{"compound": "F-covered AlN(0001) (3 F per 4 topmost Al)", "system": "surface Al atom (bonded to F and 3 N; 1.7 Å below the adsorbate-free surface's top heavy atom; one of 3 alike) beside intact adsorbed acetylacetone (enol), coverage 1.00 × 10¹⁴ cm⁻²", "method": "HSE06 ΔSCF on r2SCAN+rVV10 geometries", "remark": "its lab check passed, but had no case like this; the slab has an unscreened polarization field; the slab's own field lowers the top's lines by roughly 0.55 eV against the substrate's; a bond of the surface opens", "Al 2p3/2 binding energy shift relative to the substrate peak [eV]": -0.38}
{"compound": "perovskite BaTiO3 with 2 In substituting for Ti and 1 O vacancy per 8 formula units", "system": "lowest-energy config. found, stress = 0, SG P1, pseudocubic a ≤ b ≤ c, single domain, 0 K, const. strain", "method": "r2SCAN+rVV10 with PBEsol's Born charges and ε∞", "remark": "this method missed its lab check", "smallest principal value of the zero-frequency dielectric tensor": 24.6, "intermediate principal static relative permittivity": 30.0, "largest principal static dielectric constant": 30.9}
{"compound": "aqueous-phase reaction SiF3-Si(SiH3)2GeH3 + HF2⁻ (Si–Si cleavage, SiGe cluster model)", "system": "1 M etchant, 3 more waters treated explicitly, associative channel", "method": "r2SCAN-D4/SMD//B3LYP-D4", "remark": "this method missed its lab check", "Gibbs free energy of the product complex relative to the separated reactants at 25 °C [kJ mol⁻¹]": -136.3}
{"compound": "gas-phase dissociative ionization e⁻ + MnCp(C2Me2)(CO) → Mn(C2Me2)(CO) + Cp⁺ + 2 e⁻", "system": "C2Me2: 2-butyne", "method": "B2GP-PLYP-D3(BJ)//ωB97X-D3(BJ)", "remark": "not checked against measurements; a ground state's spin is unsure; spin-contaminated", "minimum energy thermochemically required for the reaction at 0 K [eV]": 12.00}
{"compound": "α-cristobalite SiO2(101) with 4.9 single silanols per nm²", "system": "band of the Hf-O stretch of O bonded to C and Hf (mixed with the O-C stretch of CH3 bonded to O; 2 modes per cell) at the reacting site before the step O-Hf(OMe)3* → O-HfH(OMe)2* + H2C=O (earlier: Hf(OMe)4 monomer binds at O-H and loses OMe as MeOH), 1.6 nm² cell", "method": "rev-vdW-DF2", "remark": "such values missed their lab check in r2SCAN+rVV10; less sure, as it couples to atoms that were held", "ω_harm (intensity-weighted mean) [cm-1]": 477}
{"compound": "gaseous pyridazine", "method": "binary-encounter-Bethe (BEB) theory on G0W0 levels//ωB97X-D3(BJ)", "remark": "not checked against measurements", "total EI cross section (10 eV) [Å²]": 0.0580, "total EI cross section (12 eV) [Å²]": 0.522, "total EI cross section (15 eV) [Å²]": 1.69, "total EI cross section (20 eV) [Å²]": 4.16, "total EI cross section (30 eV) [Å²]": 8.04, "total EI cross section (50 eV) [Å²]": 11.5}
{"compound": "amorphous InGaO_x (In/Ga = 3/1)", "system": "O atom (bonded to 4 In; 2.74 Å from the defect) at an O vacancy (charge +2; the missing O was bonded to 3 In; nearest metals In at 2.5 Å, In at 2.6 Å, In at 2.9 Å, Ga at 3.1 Å and In at 3.2 Å)", "method": "r2SCAN meta-GGA", "remark": "not checked against measurements; a learned potential made the glass; includes a lasting rearrangement of the glass; without the cell's charged background, about 0.2 eV higher per unit of positive charge; with the core hole its sign may differ", "initial-state chemical shift of the O 1s binding energy from its mean in the defect-free film [eV]": 0.94, "initial-state O 1s core-level binding energy shift relative to the same atom in the defect-free structure [eV]": 0.28}
{"compound": "reaction Pt(CH3)3(Cp)* + O* → Pt(cyclo[CCHCHCHCH])(CH3)3* + OH* on Pt(111)", "method": "optB88-vdW//rev-vdW-DF2", "remark": "the same calculation in rev-vdW-DF2 missed its lab check", "transition-state energy relative to the separately adsorbed reactants [eV]": 0.80}